First-principles data

The Zn_{Ga} defect (site 2 of 3) in AlGa3O6 (Cm) (16.7% Zn) was studied in r²SCAN, where its cell spin magnetic moment equals 1 μ_B and its maximum site-projected spin moment equals 0.156 μ_B. Within PBEsol, the (11-20) facet of AlGaInP3 (P3m1) (8.0 Å film) is found to have an EA of 4.05 eV. ZrHfS3Se (Pm) was studied in PBE+D3(BJ), where its a-axis length equals 5.844 Å, its unit cell dimension b equals 3.647 Å, its cell parameter along the c axis equals 6.304 Å, its density ρ equals 5.497 g/cm3, its avg. NN distance rNN equals 2.560 Å and its angle between the a and c axes of the conventional cell equals 90.20 °. Within PBEsol, the (100) facet of α-MoGe2 (9.5 Å film) is found to have an avg. NN distance rNN of 2.571 Å, a distance between the top and bottom atomic planes of the slab of 8.451 Å and a shortest interatomic contact of 2.537 Å. In4P2AsSb (Pmm2) was studied in PET-OMat-S (machine-learned potential), where its formation enthalpy equals -0.17 eV/atom. Within PBE+D3(BJ), ε-GaTe (P-6m2) is found to have an a-axis length of 4.081 Å, a cell parameter along the c axis of 16.53 Å, a density ρ of 5.497 g/cm3, an avg. NN distance rNN of 2.563 Å and a mean interlayer distance of 8.263 Å. In experiments on GaTe (monoclinic, C2/m), the density is 5.44 g/cm³. The neutral H_{i} defect in hcp Hf (P63/mmc) (36-atom cell) was studied in PBE, where its maximum host-atom displacement Δr_max equals 0.076 Å. Within PBE, the (100) facet of matlockite-type BaHCl (8.7 Å film) (remark: doubtful: it includes the strain energy of another functional's geometry) is found to have a specific surface energy of 0.40 J/m². The (11-20) facet of Be2MgAs2 (P-3m1) (7.5 Å film) was studied in LAK, where its E_vac − E_VBM equals 5.00 eV. Within PBE, a (100)-oriented film of Ti2BC (about 9 Å thick (on the ordered crystal's own axes), with Mn for the outermost Ti) is found to have a work function Φ of 4.33 eV. The (0001) surface of trigonal Te (P3221) (10.0 Å film) was studied in LAK, where its specific surface energy equals 0.50 J/m². PtK2C2 (P-3m1) was studied in HSE06@PBE, where its theoretical band-gap energy equals 1.71 eV.